Computed values

We ran DFT (r2SCAN) on AuSc₃O₆ (P-1, no. 2) and found that its density is 6.20 g/cm³, its decomposition energy (negative if stable) is 20 meV/atom and its E_coh is 6.17 eV/atom.
We ran r²SCAN+rVV10 on rock-salt ScBi (Fm-3m) and found that its density is 7.88 g/cm³, its E_coh is 4.24 eV/atom and its density of states at the Fermi energy is 0.155 per eV per atom.
We ran DFT (r2SCAN) on SbO2(OH) (P21/c) and found that its density is 5.17 g/cm³, its decomposition energy (negative if stable) is 17 meV/atom and its E_coh is 3.97 eV/atom.
We ran r²SCAN+rVV10 on ScPd₂Ga (Fm-3m, no. 225) and found that its density is 8.66 g/cm³, its decomposition energy (negative if stable) is -14 meV/atom, its E_coh is 4.92 eV/atom and its density of states at the Fermi energy is 0.46 per eV per atom.
We ran DFT (r2SCAN) on Sc2Ni (Fd-3m) and found that its density is 4.50 g/cm³, its decomposition energy (negative if stable) is 16 meV/atom, its E_coh is 4.55 eV/atom and its density of states at the Fermi energy is 0.83 per eV per atom.
We ran DFT (r2SCAN) on Ti₆SiC₄ (Cmcm, no. 63) and found that its density is 4.66 g/cm³, its decomposition energy (negative if stable) is 3 meV/atom, its E_coh is 6.70 eV/atom and its density of states at the Fermi energy is 0.30 per eV per atom.
When Ho₂Th (R-3m, no. 166) is calculated with DFT (r2SCAN), the density is 9.96 g/cm³, the decomposition energy (negative if stable) is -6 meV/atom and the density of states at the Fermi energy is 1.059 per eV per atom.
In the lab, Ga2Se3 (phase not stated) shows a cohesive energy of 3.37 eV per atom (heats of formation). We ran r²SCAN+rVV10 on beta-Ga2Se3 (Cc) and found that its density is 5.08 g/cm³, its decomposition energy (negative if stable) is -24 meV/atom and its E_coh is 3.53 eV/atom.
In experiments on Cl (Cmce), the density is 2030 kg/m³ (solid, solid at low temperature). When Cl (Cmce) is calculated with rev-vdW-DF2, the density is 2.28 g/cm³ and the decomposition energy (negative if stable) is -205 meV/atom.
When SrAlH₅ (Pbcm, no. 57) is calculated with DFT (r2SCAN), the density is 2.74 g/cm³, the decomposition energy (negative if stable) is 8 meV/atom and the E_coh is 2.84 eV/atom.
We ran DFT (r2SCAN) on HfSbTe (Immm, no. 71) and found that its density is 9.31 g/cm³, its decomposition energy (negative if stable) is -2 meV/atom, its E_coh is 4.46 eV/atom and its density of states at the Fermi energy is 0.16 per eV per atom.
We ran DFT (r2SCAN) on La₂ThH₆ (I4/mmm, no. 139) and found that its density is 6.53 g/cm³, its decomposition energy (negative if stable) is 2 meV/atom, its E_coh is 3.79 eV/atom and its density of states at the Fermi energy is 0.25 per eV per atom.
We ran DFT (r2SCAN) on LiCoMnO4 (P4322) and found that its density is 4.76 g/cm³, its decomposition energy (negative if stable) is -39 meV/atom and its E_coh is 4.91 eV/atom.
We ran r²SCAN+U on Cr₆O₁₁ (P-1, no. 2) and found that its density is 4.94 g/cm³, its decomposition energy (negative if stable) is 12 meV/atom and its density of states at the Fermi energy is 0.28 per eV per atom.
Experimentally, Ni3P (I-4) has a density of 7.66 g/cm³ (X-ray). When Ni3P (I-4) is calculated with DFT (r2SCAN), the density is 8.08 g/cm³, the decomposition energy (negative if stable) is -16 meV/atom, the E_coh is 4.77 eV/atom and the density of states at the Fermi energy is 0.53 per eV per atom.
When C₄H₇O₄N₇ (P-1, no. 2) is calculated with r²SCAN+rVV10, the density is 1.79 g/cm³, the decomposition energy (negative if stable) is 484 meV/atom and the E_coh is 4.31 eV/atom.